Task: estimate the MACE-MPA-0 (machine-learned potential) result for Pd₂Te (space group No. 194) (remark: without LO-TO splitting).
Answer: highest phonon wavenumber at q = 0 (without LO–TO splitting) 176 cm^-1

Q: What does PBEsol give for CaMn₂As₂ (space group No. 164) (remark: not the ground state; without LO-TO splitting)?
A: The highest phonon wavenumber at q = 0 (without LO–TO splitting) is 285 cm^-1.

Task: estimate the PBEsol result for Pt3Ag2 (space group P-3m1) (remark: without LO-TO splitting).
Answer: highest phonon wavenumber at q = 0 (without LO–TO splitting) 185 cm^-1

Task: estimate the r2SCAN+D3(BJ) result for Ti₂Pt₂S₃Se₅ (space group No. 6) (+0.75% uniaxial strain along [001]) (remark: without LO-TO splitting).
Answer: highest phonon wavenumber at q = 0 (without LO–TO splitting) 342 cm^-1

Task: estimate the SevenNet-0 (machine-learned potential) result for In₃Al₂P₄Sb (space group No. 44) (-0.8% uniaxial strain along [100]) (remark: without LO-TO splitting).
Answer: highest phonon wavenumber at q = 0 (without LO–TO splitting) 373 cm^-1

Q: What does HSE06+D3 give for Cd₂Al₂Se₃Te₂ (space group No. 164) (on the lattice of Mg2Al2Se3Te2) (remark: without LO-TO splitting)?
A: The highest phonon wavenumber at q = 0 (without LO–TO splitting) is 478 cm^-1.

Q: What does rVV10 give for PdS₂Cl₆ (space group No. 2) (at 2 GPa) (remark: doubtful: it relaxed to a cell whose proportions differ from the given one's by over 8%; without LO-TO splitting)?
A: The highest phonon wavenumber at q = 0 (without LO–TO splitting) is 460 cm^-1.

Task: estimate the vdW-DF-cx result for Ag2CdI4 (space group I-42m) (-1.2% biaxial strain in the (100) plane) (remark: without LO-TO splitting).
Answer: highest phonon wavenumber at q = 0 (without LO–TO splitting) 153 cm^-1